| formula | space group | case | theory | remark | result |
|---|---|---|---|---|---|
| IrCuAl₂ intermetallic | Cmme, #67 | (110) surface, 8.6 Å thin film | DFT-PBEsol | - | vacuum work function 4.8 eV |
| barium oxide (BaO) | P4₂/mnm, #136 | Y_Ba, on 1 of 16 sublattice sites | DFT-HSE06 | doubtful | M_tot per cell 0.250 μB; largest on-site spin moment 0.005 μB |
| Ta₄Se₃S₃ | Pm, #6 | - | BEEF-vdW | - | volume per atom 19 A^3/atom |
| KIrSe2 | R-3m | - | PET-OMAD-S (machine-learned potential) | - | bulk modulus B 62 GPa |
| TiTaCo₃Cu intermetallic | R3m, #160 | Ti_Ta×, calculated in a cell of 24 atoms | r²SCAN+rVV10 | - | average DOS within approximately ±0.4 eV of the Fermi level 1.244 states/eV per atom |
| indium gallium aluminum antimonide (InGaAl₂Sb₄) | Amm2, #38 | Cuᵢ×, calculated in a cell of 32 atoms | DFT-r2SCAN | - | max. displacement of host atoms 0.139 angstrom |
| potassium gold bromide (K₂AuBr₄) | P4/mmm, #123 | - | WC | - | average DOS within approximately ±0.4 eV of the Fermi level 0.311 states/eV per atom |
| Ti4Rh4AsP3 | P-43m | - | DFT-HSE06 | - | density ρ 6.816 g cm⁻³; mean nearest-neighbor separation 2.469 angstrom; unit-cell parameter a 5.727 angstrom; average distance from As to its 4 nearest neighbors 2.512 angstrom; average distance from P to its 4 nearest neighbors 2.469 angstrom |
| lanthanum copper oxide (LaCuO₃) | Pbcm, #57 | (010) surface, 12.6 Å thin film | DFT-r2SCAN | - | γ_surf 1.1 J/m2 |
| zirconium chromium aluminum carbide (Zr₃CrAl₂C₂) | P3m1, #156 | Mn_Cr, on 1 of 4 sublattice sites | PET-OMat-S (machine-learned potential) | - | energy of substitution -0.1 eV |
| GeSi₅ | P6₃mc, #186 | V_Si× (site 4 of 5), 48-site supercell, μ_Ge at the Ge-rich limit | vdW-DF3-opt1 | doubtful: it includes the strain energy of another functional's geometry | formation enthalpy 2.7 eV |
| Ir₅RhAl₆ intermetallic | Cmmm, #65 | (010) surface, 6.3 Å thin film | DFT-r2SCAN | - | theoretical E_gap 0.0 eV |